Calculated properties

an isolated pair of neutral P and Y atoms, lowest electronic state found, head-on collision, by centre-of-mass energy by scalar-relativistic MP2 (remark: not checked against measurements) → minimum internuclear distance at a collision energy of 3000 eV 0.3488 Å
fluorinated (-111) surface of monoclinic HfO2 with 18.3 F atoms per nm², ligand transfer F* + HCOOH → HCOO* + HF, which hands HCOO to a top Hf atom (originally bonded to 5 F and 3 O), 1.31 nm² cell by ωB97M-V//r2SCAN+rVV10 (remark: not checked against measurements; the starting site has a lower form; the surface is metastable, as it has a lower form) → energy of adsorption before the reaction step (negative if bound) -1.28 eV, reaction energy to the adsorbed products, referenced to the separated reactants, excluding desorption -0.05 eV, reaction energy with the surface in its lowest-energy configuration found, separated reactants to separated products -0.35 eV
gaseous EtSH⁺, doublet, cation of: ethanethiol by ωB97X-D3(BJ) → shortest carbon–hydrogen bond length 1.091 Å, greatest internuclear distance among the carbon–hydrogen bonds 1.101 Å, separation between the carbon atoms 1.521 Å, carbon–sulfur bond length 1.780 Å, sulfur–hydrogen bond length 1.353 Å
adsorbate-free TiN(100) paired with non-crystalline SiO2 bearing 4.1 OH per square nanometre, initial uptake of MoO2Br2 after the inhibitor bis(dimethylamino)dimethylsilane (100 Pa; a layer with a one-molecule gap in each cell wherever it stays), precursor at 10 Pa by transition-state theory on optB88-vdW//r2SCAN+rVV10 (no better than guessing on published processes) (remark: r2SCAN+rVV10 missed its lab check on sticking probabilities; first steps on ideal surfaces, not a film's selectivity; one patch of a glass that a learned potential made; the slab has a lower form; this approach missed its lab check on selectivity) → log₁₀ of the uptake-rate ratio of TiN(100) to SiO2 at 250 °C 4.3
α-quartz SiO2 in P3_221, no. 154, substitutional technetium on the silicon site, charge +2, spin 1/2, about C2 symmetry, nucleus: Si with 4 O at 1.58 to 1.73 Å, 3.26 Å from the atom with the most spin, mean of 2 alike by r2SCAN on HSE06 geometries (remark: the isotropic part lacks core polarization) → Fermi-contact hyperfine coupling a for silicon-29 -11.2 MHz, ²⁹Si anisotropic HFCC A_aniso (A∥ = A_iso + 2A_aniso) -1.48 MHz
beta-Si3N4 in P63/m, interstitial Ag, in its lowest form at each charge by HSE (remark: not checked against measurements) → algebraically smallest eigenvalue of Pij, the elastic dipole tensor, in the -1 charge state with EF at the valence-band edge (positive if the crystal expands) 3.5 eV, intermediate principal value of the elastic dipole tensor (positive = expansive) for charge state -1, Fermi level at the VBM 7.1 eV, P_max(q = -1, EF = E_VBM), largest eigenvalue of the elastic dipole tensor (positive = expansion) 13.7 eV
hexagonal La2O3 in P-3m1, no. 164, potassium interstitial by r2SCAN with HSE06 band edges (remark: a lower state may be missing) → most positive stable charge state 1 e, lower end of the stable charge-state range 0.00 e
ferroelectric o-phase (Pca21) Hf0.5Zr0.5O2 (001) layer between two grounded W (110) contacts, 8 cation planes thick, ordered alloy, bcc W strained to fit the film, abrupt single-domain model, polarization counted from cubic fluorite by TASK on r2SCAN+rVV10 geometries (remark: the same calculation in HSE06 missed its lab check) → Schottky barrier for electrons ΦBn (P away from the contact) 1.96 eV, electron barrier Φe at the interface with positive bound polarization charge 2.27 eV, hole barrier height for polarization directed away from the interface 3.39 eV, Φp (P pointing toward the interface) 3.08 eV
amorphous InGaZnO4 (a-InGaZnO4), O atom (bonded to 1 In, 1 Ga and 2 Zn; 2.65 Å from the defect) at an O vacancy (charge 0; the missing O was bonded to 1 In, 1 Ga and 2 Zn; nearest metals In at 1.7 Å, Ga at 1.7 Å, Zn at 2.4 Å, Zn at 2.8 Å and In at 3.6 Å) by r²SCAN (remark: such values missed their lab check; a learned potential made the glass; the sign means little, as η is near 1) → electric quadrupole coupling constant C_Q of the O-17 nucleus -2.93 MHz, asymmetry parameter η of the electric field gradient tensor 0.99
loss of one H atom from adsorbed CH3CH2C(O)CHCCHC to the Ru(0001) surface, leaving CH3CHC(O)CHCCHC* and H* by harmonic transition-state theory on r2SCAN+rVV10//rev-vdW-DF2 (remark: the same calculation in rev-vdW-DF2 missed its lab check on barriers) → log10(k1/s⁻¹), forward step, T = 200 °C 10.2, log10(k1/s⁻¹), forward step, T = 300 °C 10.7, log10(k1/s⁻¹), forward step, T = 400 °C 11.1, log10 of the site-normalized backward rate constant in s⁻¹ at unit coverages, 300 °C 7.4
additional O atom in a-Ru72B28, in one cell, at the highest saddle of the easiest endless path, with nearby atoms Ru 1.94, Ru 1.95, Ru 2.00, Ru 2.46 Å away, without zero-point energy by PBEsol on rescaled r2SCAN geometries (remark: not checked against measurements; for H in metallic glasses such barriers are mostly above the measured ones; a learned potential made the glass) → permeation activation energy EP per atom relative to O2 gas in its triplet state 1.03 eV, Ea for diffusion 1.53 eV
dissociative electron attachment to gas-phase WF3Cl2 yielding WF2Cl2⁻ + F by r2SCAN-D4//ωB97X-D3(BJ) (remark: not checked against measurements) → thermochemical threshold at 0 K 2.72 eV
CH2C(a) → CH2(a) + C(a), Al3Ta(110), Al termination by r2SCAN+rVV10//rev-vdW-DF2 (remark: the same calculation in rev-vdW-DF2 missed its lab check) → Ea from the adsorbed reactant 1.89 eV
the reaction MoO2Br2* + Si* → MoO2Br* + SiBr* on Mo(110) precovered with 10.7 Si per nm², 1.12 nm² cell by harmonic transition-state theory on rev-vdW-DF2 (remark: this method missed its lab check on clean surfaces' barriers; an adsorbed state may be short-lived; the surface itself rearranges; only an estimate, as no saddle converged; may be too fast, as any rise to the separated fragments isn't counted) → log10(kf/s⁻¹) at 200 °C, per site at unit coverages 8.0, log10(kf/s⁻¹) at 300 °C, per site at unit coverages 8.7, log10(kf/s⁻¹) at 400 °C, per site at unit coverages 9.1
cubic CoSi2 in Fm-3m, no. 225, [100](001) slip, between atomic planes 1.36 Å apart, under 2% compressive biaxial strain in the plane by r²SCAN (remark: not checked against measurements) → unstable stacking-fault energy, relaxed only along the normal 2231 mJ/m², u_max/u_slip on the γ-line, with relaxation only perpendicular to the slip plane 0.28, τ_max (relaxed only along the normal) 24.90 GPa
polar o-HfO2 co-doped on the cation sublattice with Sc (3.12%) and Nb (3.12%), stress-free, one quasi-random Hf30ScNbO64 cell, single domain, axis 1 the long one and 3 along the polarization as counted from fluorite by DFT-LDA (remark: not checked against measurements) → elastic modulus C44 95 GPa, elastic modulus C55 101 GPa, elastic modulus C66 143 GPa
WAlB in Cmcm, r2SCAN structure, axes c < a < b by r2SCAN + Boltzmann transport with a constant mean free path (remark: this method missed its lab check; so anisotropic that a polycrystal's value can lie far from the mean) → single-band carrier concentration at 295 K from the absolute value of the mean RH 0.698 ×10²² cm⁻³, μ_Hall/ℓ (T = 295 K, MFP ℓ in nm) 3.91 cm² V⁻¹ s⁻¹
a-GaZnO (Ga:Zn = 1:1), O atom (bonded to 1 Ga and 2 Zn; 3.43 Å from the defect) at an O vacancy (charge +2; the missing O was bonded to 2 Ga and 2 Zn; nearest metals Ga at 1.8 Å, Ga at 2.4 Å, Zn at 2.5 Å, Zn at 2.8 Å and Zn at 2.8 Å) by r²SCAN (remark: such values missed their lab check; a learned potential made the glass; includes a lasting rearrangement of the glass) → electric quadrupole coupling constant C_Q of the O-17 nucleus -4.52 MHz, asymmetry parameter η of the electric field gradient tensor 0.70
gaseous NiI2, name: nickel diiodide by B2GP-PLYP-D3(BJ)//ωB97X-D3(BJ) (remark: not checked against measurements) → first vertical ionization energy 8.86 eV, adiabatic electron affinity 3.88 eV
the reaction O3* → O2* + O* on Ir(111) precovered with 5.8 O per nm², 1.03 nm² cell by harmonic transition-state theory on rev-vdW-DF2 (remark: this method missed its lab check on clean surfaces' barriers; an adsorbed state may be short-lived; it may split as it lands; no saddle was found on the path) → log10(k1/s⁻¹), forward step, T = 200 °C 13.0, log10(k1/s⁻¹), forward step, T = 300 °C 13.0, log10(k1/s⁻¹), forward step, T = 400 °C 13.1
Bi replacing Al at the Σ5 [001](210) symmetrical tilt boundary of fcc Al, one Bi atom per 0.18 nm² of boundary, pulled along its normal at 0 K with the lateral lattice held, 32-site bicrystal 4.0 Å across at its narrowest with boundaries 15 Å apart, strain counted from the clean bicrystal's length, tension positive by RPBE → axial stress at an applied strain of 0% -5.6 GPa, axial stress at an applied strain of 3% -2.2 GPa, axial stress at an applied strain of 6% 0.8 GPa, axial stress at an applied strain of 9% 2.7 GPa, axial stress at an applied strain of 12% 4.0 GPa, axial stress at an applied strain of 15% 4.9 GPa
La-substituted wurtzite Al0.67Sc0.33N (8.33% cation-site substitution), (0001) film at 0% biaxial strain, one quasi-random Al28Sc16La4N48 cell by DFT-LDA (remark: not checked against measurements) → longitudinal wave velocity along the c axis at constant electric displacement 8.01 km s⁻¹
polar orthorhombic HfO2 whose cation sites are 6.25% Y and 3.12% Ce, with 1.56% of the O sites vacant to compensate, stress-free, one quasi-random Hf29Y2CeO63 cell, lowest unconstrained path found for polarization reversal in 32 formula units by r2SCAN+rVV10 (remark: the saddle is unconfirmed) → V/N_cation at the transition state 33.71 Å^3, theoretical E_gap (at the transition state) 2.19 eV
a-InGaO (In:Ga = 3:1), O atom (bonded to 2 In and 1 Ga; 3.28 Å from the defect) at interstitial H (charge -1; as a hydroxyl; nearest metals In at 2.6 Å, Ga at 2.6 Å, In at 2.8 Å, In at 2.8 Å and In at 3.1 Å) by HSE06 on r2SCAN geometries (remark: such values missed their lab check; a learned potential made the glass; it may ionize in a larger cell; metals trap two of the electrons, and in HSE06 such forms are almost never as stable as charge +1; includes a lasting rearrangement of the glass) → electric quadrupole coupling constant C_Q of the O-17 nucleus 4.16 MHz